Computed values

formula  case  functional  remark  binding energy of the Mo 3d5/2 photoemission line (zero at the Fermi level, calibrated using one measured line) [eV]  binding energy offset of the molybdenum 3d5/2 photoemission peak from the substrate's own peak [eV]  initial-state contribution to the Mo 3d5/2 core-level shift relative to the substrate peak [eV]  relaxation contribution to the Mo 3d5/2 chemical shift with respect to the substrate peak [eV]
O-covered Mo(110) (0.50 ML, threefold sites, 2×1)  surface Mo atom (bonded to O and 10 Mo, and to N of the adsorbate; 0.9 Å below the adsorbate-free surface's top heavy atom; one of 2 alike) beside the adsorbed product of the step Ti(NMe2)4 → Ti(NMe2)3* + NMe2*, coverage 0.89 per nm²  r2SCAN ΔSCF on r2SCAN+rVV10 geometries  its lab check passed, but had no case like this; the product may have lower forms  228.02  0.13  0.29  -0.16